First-principles data

r2SCAN+rVV10 run on MnNiV2O7 (C2), -1.5% axial strain in the [001] direction (remark: not the ground state) finished: net magnetic moment = 0.64 μB/atom
PET-OMat-S (machine-learned potential) run on Ta2W3CrN6 (C2/m) finished: volume = 10.1 Å³/atom
r2SCAN run on CsLaTa2O6 (Fm-3m) finished: volume = 13.6 Å³/atom
r2SCAN+SOC run on Hf3Ta3In2 (I4mm) finished: density of states within about 0.2 eV of the Fermi level = 0.666 states/eV per atom
HSE06 run on GdTe2 (P4/nmm) finished: theoretical band gap = 0.00 eV
r2SCAN run on Sr2VS4 (I4/mmm) finished: volume = 22.8 Å³/atom
r2SCAN run on In7GaP5Sb3 (R3m), biaxially strained by +0.75% in the (0001) plane finished: lattice constant a = 4.339 Å, lattice constant c = 84.40 Å, density = 5.045 g/cm³, mean distance to the nearest neighbour = 2.577 Å, shortest distance from Ga to its first shell of neighbours = 2.367 Å, longest distance from Ga to its first shell of neighbours = 2.658 Å
HSE06 run on SbTiO3 (R3m) finished: theoretical band gap = 1.92 eV
optPBE-vdW run on TiAl3Cu12 (Fmm2) finished: density of states within about 0.4 eV of the Fermi level = 0.320 states/eV per atom
mBEEF run on CoNi3Cu2 (P3m1), uniaxial strain ∥ [11-20]: +2.4%, transverse dimensions constant finished: density of states within about 0.2 eV of the Fermi level = 0.849 states/eV per atom, spin polarisation near the Fermi level = -65.24 %, largest spin moment on one atom = 1.904 μB
r2SCAN+rVV10 run on GeHf4S7Se3 (P3m1) finished: density = 6.111 g/cm³, mean distance to the nearest neighbour = 2.544 Å, lattice constant a = 3.626 Å, lattice constant c = 29.79 Å, mean distance from the Hf site to its 6 nearest neighbours = 2.563 Å
HSE06 run on ZrTeSe (P1) finished: theoretical band gap = 0.00 eV